Simulation summary

Ag atom dissolved interstitially in amorphous Pd80Si20, relaxed from the largest voids, mean over sites
functional: PBEsol on r2SCAN geometries
remark: the same calculation in r2SCAN missed its lab check; a learned potential made the glass; single hops understate the barrier to diffusion
energy barrier of the most facile single hop: 0.99 eV

(111) face of bare platinum, ordered monolayer of the phosphonic acid C11H25O4P (R-PO(OH)2 → RPO3H* + ½ H2, R = 11-hydroxyundecyl), 4.28 molecules per nm², 2 per cell
functional: optB88-vdW on rev-vdW-DF2 geometries
remark: not checked against measurements
SAM formation energy per molecule vs the unfunctionalized surface and gas-phase precursor (negative if exothermic): -2.23 eV

the reaction HI* + O* → OH* + I* on Al-terminated D023-ZrAl3(110)
functional: r2SCAN+rVV10//rev-vdW-DF2
remark: the same calculation in rev-vdW-DF2 missed its lab check; no saddle was found on the path
energy barrier of the proposed pathway from the isolated adsorbed reactants: 0.09 eV

clean (111) surface of iridium, band of the symmetric C-H stretch of CH3 bonded to N (5 modes per cell) at the reacting site after the step Hf(NMe2)4 → Hf(NMe2)3* + NMe2*, 1.0 nm² cell
functional: rev-vdW-DF2
remark: not checked against measurements; the product may have lower forms
infrared intensity per cell for polarization perpendicular to the surface: 90 km/mol

ordered Hf0.5Zr0.5O2 (Pc), complex formed by a Sr atom occupying a Hf lattice site and an O vacancy defect, polar orthorhombic phase, Hf and Zr in alternate (001) planes, charge +1, spin 1/2, on the O site with 2 Hf and 1 Zr at a mean 2.11 Å, about C1 symmetry, nucleus: Hf with 7 O at 2.09 to 2.23 Å, 3.81 Å from the atom with the most spin
functional: r2SCAN on HSE06 geometries
remark: this charge is never the stable one; the isotropic part lacks core polarization
¹⁷⁷Hf Fermi contact hyperfine interaction: -12.4 MHz
¹⁷⁷Hf anisotropic hyperfine parameter b (A∥ = a + 2b): 1.13 MHz

clean Cu2O(111), reaction Cu* + HCl(g) + 2 NH3(g) → Cu vacancy holding 1 H + CuCl(NH3)2(g) at a top Cu atom (originally bonded to 1 O), 1.24 nm² cell
functional: HSE06-D3(BJ)//r2SCAN+rVV10
remark: not checked against measurements; its electronic state is in doubt
total reaction energy per atom removed: 0.21 eV

regular Hf–O bond near the HfO2/Ge(001) interface, 1.8 Å into the amorphous HfO2 from interface 1, the upper (001) face of Ge against HfO2, total charge 0, reaction: among the atoms of Hf-O + H2O, a step that breaks Ge-Ge, O-Hf, O-Hf, Hf-O and O-H and forms Ge-O, Hf-O, Hf-O and O-H
functional: r2SCAN+rVV10 + transition-state theory with a kT/h prefactor
remark: one path at one site in one model; a more direct path may be much lower; an end point may not be fully relaxed; the path dips below its start; r2SCAN's zero-point terms may not suit the hybrids; not checked against measurements
log10 of the ZPE-corrected forward rate constant in s⁻¹ at 125 °C: -5.5
log10 of the ZPE-corrected forward rate constant in s⁻¹ at 400 °C: 2.3

aqueous-phase conversion of [Ru(C3H3O4)(H2O)4]⁺ to [Ru(C3H2O4)(H2O)4] with release of H⁺, ligand, in any protonation state: malonate
functional: ωB97M-V/SMD//B3LYP-D4 with no outer waters and a literature proton hydration energy
remark: this method missed its lab check; the method's mean absolute error on like measurements is 4.1 log units
pK_a at 25 °C: -0.2
standard Gibbs free energy of reaction at 25 °C: -1.1 kJ/mol

otherwise adsorbate-free Ge(001)-(2×1), reaction CH3* + H* → CH4(g) (recombinative desorption) at facing atoms of two dimer rows (Ge-CH3 and Ge-H), 2.56 nm² cell
functional: transition-state theory on HSE06-D3(BJ)//r2SCAN+rVV10
remark: r2SCAN+rVV10 missed its lab check on barriers
log10(k/s⁻¹) at 300 °C: -4.9
log10(k/s⁻¹) at 400 °C: -2.2
log10(k/s⁻¹) at 500 °C: -0.2

F_O defect in a-Ga-Zn-O (Ga/Zn = 1/5), at an O site originally bonded to Ga at 1.82 Å, Zn at 1.94 Å, Zn at 2.07 Å, Zn at 2.11 Å
functional: HSE06 (relaxed in HSE06)
remark: a learned potential made the glass; not checked against measurements; one site in one model
Fermi level, counted upwards from the conduction band minimum, at which the ion takes two electrons and parts into a neutral O vacancy and a distant ion (charge +1): 0.30 eV

amorphous InGaZnO4 with a low mass density of 4.75 g cm⁻³, H atom (neighbours Zn at 1.58 Å (which has 3 O); nearest O at 2.53 and 3.04 Å; H at 1.54 Å) at two interstitial H from a split H2 (charge 0; as one H on metal and a hydroxyl; the metals nearest to either H are Zn at 1.6 Å, Ga at 2.5 Å, Zn at 2.5 Å, Ga at 3.2 Å and In at 3.7 Å)
functional: HSE06 on r2SCAN geometries
remark: such values missed their lab check, which had only other elements; a learned potential made the glass
²H quadrupole coupling constant C_Q: 0.063 MHz
EFG asymmetry parameter η: 0.23

hexagonal vanadium aluminum carbide (P63/mmc), Ni at an interstitial site
functional: RPBE on r2SCAN geometries
remark: not checked against measurements
solution energy of Ni relative to bulk Ni: 1.38 eV

dissociation of one CH3CH(CH2)CH3 ligand from adsorbed Al(CH3CH(CH2)CH3)3, giving Al(CH3CH(CH2)CH3)2* and CH3CH(CH2)CH3*, on Al/Sc-terminated Al3Sc(111) at an I precoverage of 5.4 nm⁻², 2.03 nm² cell
functional: r2SCAN+rVV10//rev-vdW-DF2
remark: the same calculation in rev-vdW-DF2 missed its lab check on clean surfaces' barriers; the saddle has no imaginary mode on a rigid slab; any barrier to entering the layer is left out
transition-state energy referenced to the vapour-phase reactant: 0.10 eV

interstitial Cl in amorphous In-Ga-Zn oxide (In:Ga:Zn = 2:1:1), Fermi level at the conduction band minimum, against ½Cl2
functional: HISS
remark: a learned potential made the glass; not checked against measurements
SD of E_form over sites (charge state -1): 0.50 eV

Si substituting for Ir at the coincidence interface of IrAl(110) with Ta-terminated WC-type TaN(0001), substituting on the most compressed Ir site, one solute atom per 1.14 nm², matched at 9:16 surface cells, rotated by 5.9°, TaN strained by -0.4% and -4.2%
functional: r²SCAN
remark: not checked against measurements; an idealized interface, with no sites tried inside the TaN
E_seg relative to a substitutional site in bulk IrAl (negative if bound): 0.05 eV

SiO2 on 4H-SiC(1-100), added C atom (bonded to 3 C at 1.41 to 1.55 Å; 0.9 Å into the 4H-SiC from the interface) at interstitial C (charge 0; 0.9 Å into the 4H-SiC from the interface) in a stack
functional: HSE06 ΔSCF
remark: atoms' shifts narrowly missed their lab check; one small model of the interface; includes a wider rearrangement of the stack; atoms move off their sites
C 1s CLS vs. the mean BE inside defect-free 4H-SiC: 2.46 eV

amorphous In-Ga-Zn oxide (In:Ga:Zn = 5:1:6), O atom (of a hydroxyl; neighbours Zn at 1.96 Å (which has 4 O), Zn at 1.99 Å (4 O), In at 2.18 Å (4 O); H at 1.008 Å; 1.01 Å from the defect) at interstitial H (charge +1; as a hydroxyl; nearest metals Zn at 2.4 Å, Zn at 2.4 Å, In at 2.6 Å, Ga at 2.7 Å and In at 2.9 Å)
functional: r2SCAN with half a core hole
remark: such values missed their lab check; a learned potential made the glass
E_onset(with defect) − E_onset(without defect) for the same atom's O K-edge absorption: 2.31 eV
O K-edge XAS centroid shift vs. the same atom in the defect-free structure: 1.53 eV

(111)-oriented aluminum with 21.8 × 10¹⁴ fluorine atoms/cm² added to its bare surface, recoil ejection of AlF from the surface, kick along the outward normal to the group AlF as a whole with ligands that it shared with its neighbours, which has 3 Al-Al, 5 Al-F and 1 F-Al bonds to the surface and whose Al lies 1.01 Å below the highest atom, 0.83 nm² cell at 0 K, one trajectory after a recoil of 12.74 eV
functional: r2SCAN molecular dynamics
increase in potential energy at t = 7.55 fs: 2.22 eV
increase in potential energy at t = 16.08 fs: 3.92 eV
increase in potential energy at t = 25.89 fs: 5.29 eV
increase in potential energy at t = 37.77 fs: 5.89 eV
increase in potential energy at t = 51.24 fs: 6.14 eV
increase in potential energy at t = 67.04 fs: 6.37 eV

tetragonal ordered In0.5Al0.5P (P-4m2), Br atom occupying a P lattice site
functional: DD-RSH-CAM
remark: a further charge may be stable
highest stable charge state: 2 e
lowest thermodynamically stable charge state: 0.00 e

quartz (silica) (P3221), complex formed by a Ga atom occupying a Si lattice site and a Ge atom occupying a Si lattice site, charge 0, spin 1/2, about C1 symmetry, nucleus: Si with 4 O at 1.60 to 1.62 Å, 3.62 Å from the atom with the most spin
functional: PBEsol on HSE06 geometries
remark: HSE06, which gave the structure, may spread the hole too far
net spin within the atom's Voronoi cell: 0.000 electrons

Si vacancy with added H near the interface of amorphous SiO2 on amorphous InGaZnO4, 1.8 Å into the amorphous SiO2 from interface 1
functional: HISS
remark: one site in one model; includes a wider rearrangement of the stack; the same calculation in HSE06 missed its lab check
E(+1/-1) − E_V, with E_V of amorphous InGaZnO4: 2.51 eV

wurtzite gallium nitride (P63mc), Li at an interstitial site, charge +1, C3v symmetry, local vibrational mode: the 2nd highest of 2, in a phonon gap
functional: RPBE at r2SCAN's lattice
remark: its lab check passed, but had no case like this
harmonic wavenumber ν̃: 487 1/cm

an extra Mo atom in amorphous GeSe, charge +4, mean over cells' lowest sites
functional: r²SCAN
remark: this method missed its lab check; a learned potential made the glass; charge or spin leaves the guest in some cells
nearest-neighbor distance of Mo: 2.55 angstrom

rhombohedral lanthanum aluminate (R-3c), He_i diffusion, path: the lowest for long-range travel, charge 0
functional: GGA-PBEsol
remark: not checked against measurements
migration barrier E_m: 0.85 eV

insertion channel of the gas-phase GeH2 + SiHCl3 reaction leading to GeH3SiCl3
functional: transition-state theory with Eckart tunneling on CCSD(T)//ωB97X-D3(BJ)
remark: the same calculation in ωB97M-V missed its lab check on rates; a lower saddle may exist; overstated, as the saddle lies below the reactants; may be far slower at low pressure; its basis overbinds saddles with such heavy atoms, so the barrier is probably too low
log₁₀ of the rate coefficient in cm³ molecule⁻¹ s⁻¹ at 100 °C in the high-pressure limit: -12.7
log₁₀ of the rate coefficient in cm³ molecule⁻¹ s⁻¹ at 200 °C in the high-pressure limit: -12.9
log₁₀ of the rate coefficient in cm³ molecule⁻¹ s⁻¹ at 300 °C in the high-pressure limit: -13.0
log₁₀ of the rate coefficient in cm³ molecule⁻¹ s⁻¹ at 400 °C in the high-pressure limit: -13.1

the gas-phase protolysis Sn(CH3)4 + HI → Sn(CH3)3I + CH4
functional: ωB97X-D3(BJ)
activation entropy ΔS‡ at 298 K and 1 bar for the singlet pathway from isolated reactants: -132.9 J/(mol K)
ZPVE term in the enthalpy barrier for the singlet channel with respect to infinitely separated reactants: 2.5 kJ/mol

breaking of the silicon-silicon bond in SiH2(SiH3)-SiH3 (a molecular model of silicon) by the OH⁻ ion in water, no further explicit waters, etchant at 1 mol/L, associative path
functional: r2SCAN-D4/SMD//B3LYP-D4
remark: this method missed its lab check; with so few waters the separated reactants lie too high, so the etchant seems too reactive
G_rel of the reactant complex (RC) at 25 °C, with the infinitely separated reactants set to zero: 13.2 kJ/mol
ΔG of TS1 for Si-O bond formation at 25 °C with respect to the separate reactants: 25.9 kJ/mol
G(first intermediate, adduct) − G(separated reactants) at 25 °C: -24.5 kJ/mol
Gibbs energy of the 2nd intermediate with respect to the infinitely separated reactants at 25 °C (bond ruptured, new group attached to the centre): -28.0 kJ/mol
Gibbs free energy of TS3 (H transfer) relative to the separated reactants at 25 °C: -27.9 kJ/mol
ΔG_PC relative to isolated reactants (T = 25 °C): -90.5 kJ/mol

B-site gallium with a neighboring hydrogen adatom in a substrate-free single layer of h-BN
functional: HSE06
remark: such values missed their lab check
(+1/0) thermodynamic transition level above the valence band edge: 1.09 eV
position of the +1/0 defect transition level relative to E_vac: -5.47 eV
(0/-1) thermodynamic transition level above the valence band edge: 2.61 eV
position of the 0/-1 defect transition level relative to E_vac: -3.96 eV

diamond(111), with one H on each top C atom, after adsorbing 1.1 HCl per nm², 0.88 nm² cell
functional: r2SCAN+rVV10
remark: a rebuilt layer, which a real surface needn't reach; this method missed its lab check on level shifts
valence band edge of the top half of the slab, referenced to the vacuum level: -4.22 eV
E_LUMO − E_vac for the upper half of the slab: -0.85 eV

monoclinic ZrO2 (P21/c), Au on Zr's site, charge +1, atom: O with 1 Au at 1.98 Å and 2 Zr at 2.12 to 2.15 Å, 2.0 Å from the defect
functional: HSE06 ΔSCF on r2SCAN geometries
remark: such values missed their lab check
ΔE_B(O 1s) relative to the same site in the perfect lattice: 1.09 eV
O 1s binding energy minus its site-averaged value in the defect-free lattice: 0.84 eV

CH2NH adsorbed on Al/Ru-terminated RuAl(110)
functional: r2SCAN+rVV10//rev-vdW-DF2
remark: the same calculation in rev-vdW-DF2 missed its lab check on binding energies; the slab's lower magnetic state isn't used
harmonic ΔG_ads at 200 °C, 10 Pa: -0.88 eV
harmonic ΔG_ads at 300 °C, 10 Pa: -0.61 eV
harmonic ΔG_ads at 400 °C, 10 Pa: -0.34 eV

isolated Au adatom on the bare InAs(110) surface
functional: r2SCAN+rVV10
remark: this method missed its lab check on barriers; the adatom is metastable, as it's lower once it enters or rearranges the surface; the program warned about an electronic state
hopping barrier along the easiest diffusion direction: 0.126 eV